Computed values

Within DD-PBE0 on r2SCAN geometries, an interstitial Cd impurity in hydrogenated silicon nitride dielectric (amorphous SiN:H, [H] = 20 at.%) (defect charge 0, ensemble average over cells) (remark: not checked against measurements; the glass is a bond-switching model; a lower path may be missing) is found to have a barrier to migrate 10 Å from its lowest site of 2.69 eV. Within rev-vdW-DF2, the reaction TiBr4* + SiH3* → TiBr3* + SiH3Br* on Si-terminated C49-TiSi2(021) (axes a < c < b) (remark: this method missed its lab check; the barrier may be too low, as DFT didn't follow the whole path; a lower minimum lies just before the saddle; DFT didn't follow the whole path) is found to have an activation barrier from the separately adsorbed reactants of 0.71 eV. H replacing N in rock salt titanium(III) nitride [Fm-3m, #225] was studied in DFT-PBEsol (remark: not checked against measurements), where its relaxation volume equals -0.4 Å³, its slope of the formation energy with tensile biaxial strain in the (001) plane equals 11 meV/% and its slope of the formation energy with tensile strain under uniaxial stress along [100] equals 4 meV/%. One impact of a neutral 5 eV Cl atom on fluorinated monoclinic HfO2(-111), with 18.3 F per nm² (incident along the normal, on a line that passes 1.14 Å from F 1.0 Å above the top and 1.30 Å from Hf 0.5 Å below the top, slab at 0 K, depths below the host's highest atom, negative above it) was studied in r2SCAN molecular dynamics (remark: the total energy wasn't well conserved; one trajectory, not a mean), where its kinetic energy of the slab (at 1.3 fs) equals 0.00 eV, its kinetic energy of the slab (at 13.3 fs) equals 0.00 eV, its kinetic energy of the slab (at 25.4 fs) equals 0.02 eV, its kinetic energy of the slab (at 36.8 fs) equals 0.53 eV, its kinetic energy of the slab (at 39 fs) equals 0.78 eV and its kinetic energy of the slab (at 60.8 fs) equals 1.57 eV. Within rev-vdW-DF2, SiH2I2* → SiH2I* + I* on Si-terminated tetragonal MoSi2(112) with 16.9 preadsorbed Si atoms/nm² (supercell area of 1.24 nm²) (remark: this method missed its lab check on clean surfaces' barriers; the layer has a lower arrangement that the search missed; the surface itself rearranges; counts from the reactant's rearranged layer) is found to have an energy of the transition state relative to the gas-phase reactant of -0.49 eV and an energy of the transition state less that on the clean surface, both relative to the gas of -0.03 eV. Bis(ethylcyclopentadienyl)ruthenium adsorbed on a full inhibitor layer of pivalic acid (bound by tBuCOOH → C5H9O2* + ½ H2; 3.8 per nm²), less one molecule per cell, on Ru(0001) (clean surface) (surface cell area 1.57 nm²) was studied in r2SCAN+rVV10 (remark: not checked against measurements; the inhibitors move aside, over an unknown barrier), where its molecular adsorption energy (negative if bound) equals -0.65 eV. HI* + O* → OH* + I* on the mixed nickel–silicon-terminated (111) surface of NiSi was studied in rev-vdW-DF2 (remark: not checked against measurements), where its reaction energy (each species adsorbed separately) equals -1.38 eV. Within transition-state theory on PBE0-D3(BJ), the gas-phase reaction ZrCp2Me2 + H2O → ZrCp2Me(OH) + CH4 (remark: not checked against measurements; the barrier from the reactants' complex may be much higher) is found to have a log10 of the rate per molecule in s⁻¹ under 100 Pa of the co-reactant (200 °C) of -0.8, a log10 of the rate per molecule in s⁻¹ under 100 Pa of the co-reactant (300 °C) of -0.4 and a log10 of the rate per molecule in s⁻¹ under 100 Pa of the co-reactant (400 °C) of -0.1. Interstitial O in bixbyite diindium trioxide [Ia-3, #206] (N↑ − N↓ equivalent to 0 μB at q = +2 and 1 μB at q = +1, higher-lying local minimum at q = +2) was studied in hybrid DFT (HSE06), where its mass-weighted displacement ΔQ between the charge states (+2/+1) equals 6.46 amu^½ Å and its largest displacement of an atom between the charge states (+2/+1) equals 0.97 Å. Within PBE0-D3(BJ)//ωB97X-D3(BJ), the gas-phase dissociation CHF=CF → CHFC + F (parent molecule: 1,2-difluorovinyl radical) (remark: not checked against measurements) is found to have a bond dissociation energy at 0 K of 4.63 eV. Within r2SCAN+rVV10, HfO2 (Pca2₁) doped with Sn at 6.25% of the cation sublattice ((111) film, +2% biaxial strain, one Hf30Sn2O64 SQS) is found to have a mean Born effective charge of Sn of 4.48 e, a mean Born effective charge of Hf of 5.19 e and a mean Born effective charge of O of -2.57 e. Sn on In's site beside a vacancy of Se in free-standing monolayer InSe was studied in rev-vdW-DF2 (remark: not checked against measurements), where its binding energy (positive if they attract) (between neutral defects) equals 0.54 eV. nitrogen substituting for oxygen in amorphous indium gallium zinc oxide (In:Ga:Zn = 5:1:3) (parent site O, CN = 4: Zn (2.06 Å), In (2.09, 2.12, 2.46 Å)) was studied in DFT (r2SCAN) (remark: a learned potential made the glass; not checked against measurements, and a related check on crystals missed; a single hole may be bound too weakly; one site in one model), where its effective correlation energy U equals 0.53 eV. A free-standing (111) slab, 1.36 nm thick, of platinum [Fm-3m, #225] (at 300 K, for charge transport in the [10-1] direction in a slab of 6 atomic planes) was studied in DFT-PBEsol (remark: not checked against measurements), where its ballistic conductance per width equals 31.9 G₀/nm, its ballistic conductance per cross-sectional area equals 1.82 ×10¹⁵ S/m², its ratio to the bulk's ballistic conductance per area equals 0.853 and its ratio to the bulk's conductivity (at the same constant relaxation time) equals 0.729. one Ne atom on free-standing monolayer 1H-WSe2 with two Se vacancies, one in each face and as close as they can be was studied in r2SCAN+rVV10 (remark: r2SCAN+rVV10 missed its lab check on the few such cases measured), where its adsorption energy (in its physisorption well, negative if bound) equals -0.086 eV. the gas-phase dissociation InMe(SH) → In(SH) + CH3 was studied in r2SCAN-D4//ωB97X-D3(BJ) (remark: not checked against measurements), where its bond dissociation energy at 0 K equals 0.81 eV. Within PBE0-D3(BJ)/SMD//B3LYP-D4, water attack facilitated by NH3(aq) on the SiN_x model cluster Si(NH2)2F-NHSiH3 with rupture of the Si–N bond (3 extra explicit H2O, [etchant] = 1 M, associative pathway) (remark: this method missed its lab check) is found to have a Gibbs energy of the fourth intermediate relative to the separated reactants (adduct, 25 °C) of 13.2 kJ/mol, a Gibbs energy of the fifth transition state relative to the separated reactants (Si-N breaks, 25 °C) of 26.4 kJ/mol and a Gibbs energy of the product complex relative to the separated reactants (25 °C) of -39.5 kJ/mol. O_Se in a puckered SnSe single layer without substrate was studied in hybrid DFT (HSE06) (remark: the defect holds the carrier little better than the perfect sheet does; such values missed their lab check), where its transition level above valence band (0/-2) equals 1.63 eV, its transition level below conduction band (0/-2) equals -0.03 eV and its transition level relative to the vacuum level (0/-2) equals -3.14 eV. Within r2SCAN ΔSCF on r2SCAN+rVV10 geometries, a C atom (bonded to 3 H and N; one of 8 alike) of gaseous tetrakis(dimethylamino)germane (Ge(NMe2)4) (free molecule) is found to have a core-level C 1s binding energy (from the vacuum level, calibrated to one measured line) of 290.98 eV, a core-level C 1s binding-energy shift (relative to C bonded to 4 H in gaseous CH4) of 0.14 eV, an initial-state part of the C 1s shift (relative to C bonded to 4 H in gaseous CH4) of 0.97 eV and a final-state (screening) part of the C 1s shift (relative to C bonded to 4 H in gaseous CH4) of -0.83 eV. Within transition-state theory on optB88-vdW//r2SCAN+rVV10 (no better than guessing on published processes), the initial uptake of tricarbonyl(trimethylenemethane)ruthenium after the inhibitor butanethiol (100 Pa; a layer with a one-molecule gap in each cell wherever it stays) on disordered RuO2 layer on Ru(0001), with 3.8 OH per nm² (a model of ruthenium's native oxide) versus amorphous SiO2 with 4.1 OH per nm² (at 10 Pa precursor) (remark: r2SCAN+rVV10 missed its lab check on sticking probabilities; first steps on ideal surfaces, not a film's selectivity; one patch of a glass that a learned potential made; the limits are for a further step that takes 1 s or no time; the reference surface relaxed to a lower form; the slab has a lower form; this approach missed its lab check on selectivity; uptake on oxidised Ru is rough) is found to have a lower limit of log10 of the uptake rate on oxidised Ru over that on SiO2 (250 °C) of -12.4, a lower limit of log10 of the uptake rate on oxidised Ru over that on SiO2 (350 °C) of -10.4, a upper limit of log10 of the uptake rate on oxidised Ru over that on SiO2 (250 °C) of -10.2 and a upper limit of log10 of the uptake rate on oxidised Ru over that on SiO2 (350 °C) of -6.4. *RuCl2(CO)2 → *RuCl2(CO) + *CO on the Al-terminated (100) facet of RuAl was studied in r2SCAN+rVV10//rev-vdW-DF2 (remark: this method puts whole depositions too far uphill), where its reaction energy (each species adsorbed separately) equals 0.96 eV. Within r2SCAN-D4//ωB97X-D3(BJ), an intermediate of the gas-phase ligand exchange TaI5 + BH3 → TaHI4 + BH2I (singlet, with both the old and the new bonds) (remark: not checked against measurements) is found to have an enthalpy at 298 K relative to the separated reactants of -83.4 kJ/mol. Within DFT (r2SCAN), gallium mononitride [P6_3mc, #186] (wurtzite, uniaxial compression along [2-1-10], all other stress components relaxed) (remark: past the first instability in r2SCAN) is found to have a transverse strain (perpendicular to the load and to [0001], at 26.8% compressive strain) of 8.1 % and a transverse strain (perpendicular to the load and to [0001], at 27.4% compressive strain) of 8.5 %. Within HISS, an O vacancy in amorphous In-Ga-Zn oxide (In:Ga:Zn = 4:1:1) (174-atom sample no. 6, Fermi level at the conduction band minimum, against ½O2) (remark: a learned potential made the glass; not checked against measurements) is found to have a lowest formation energy plus long-range migration barrier (charge +2) of 3.65 eV.